Computed values

According to r2SCAN with HSE06 band edges, aluminum substituting for magnesium ($\mathrm{Al_{Mg}}$) in inverse spinel MgGa$_{2}$O$_{4}$ (Imma) (in the growth that favours it most) has a formation energy with Fermi level at valence band top (charge +1) of -3.76 eV and a formation energy with Fermi level at valence band top (charge 0) of 0.75 eV.

According to r2SCAN with HSE06 band edges, phosphorus substituting for carbon ($\mathrm{P_{C}}$) in rhombohedral Al$_{6}$C$_{3}$N$_{2}$ (R$\bar{3}$m) (site 6c at 0 0 0.13, in the growth that favours it most) (remark: further charges may be stable) has a formation energy with Fermi level at valence band top (charge +1) of 1.50 eV.